1. Hg2AsI (R-3m): PBEsol ΔH_f -0.05 eV atom⁻¹